monoclinic hafnium(IV) oxide, Ru substitutional on Hf, charge -3, spin 1/2, about C1 symmetry, nucleus: O with 3 Hf at 2.05 to 2.15 Å, 3.11 Å from the atom with the most spin
functional: DFT-HSE06
remark: this charge is never the stable one
local p-channel spin population (PAW-sphere projection): 0.012 electrons

alpha-quartz silicon(IV) oxide in No. 154, defect pair of an As substitutional on Si and a F interstitial, charge +1, spin 1/2, about C1 symmetry, nucleus: O with 2 Si at 1.65 Å, 1.93 Å from the atom with the most spin
functional: DFT-HSE06
local p-channel spin population (PAW-sphere projection): 0.346 electrons

beta-Si3N4 in P63/m, Mn on Si's site, charge 0, spin 3/2, about Cs symmetry, nucleus: N with 2 Si at 1.69 to 1.72 Å and 1 Mn at 1.85 Å, 1.85 Å from the atom with the most spin, mean of 2 alike
functional: DFT-HSE06
local p-channel spin population (PAW-sphere projection): 0.019 electrons